Calculated properties

According to HSE06 on r²SCAN geometries, a Ga atom (bonded to 4 O at 1.83 to 1.92 Å) in In-Ga-O in the amorphous phase (In:Ga at. ratio 2:1) (defect-free, melt-quenched sample 1) (remark: such values missed their lab check; a learned potential made the glass) has a NQCC C_Q for Ga-71 of 15.9 MHz.
At the LAK on r²SCAN geometries level, a Ga atom (bonded to 4 O; 1.91 Å from the defect) at an O vacancy (charge +2; the missing O was bonded to 3 Ga; nearest metals Ga at 1.9 Å, Ga at 2.0 Å, Ga at 2.1 Å, Ga at 2.7 Å and Ga at 2.9 Å) in amorphous Ga2O3 (remark: such values missed their lab check; a learned potential made the glass; the sign means little, as η is near 1) shows a NQCC C_Q for Ga-71 of -14.1 MHz.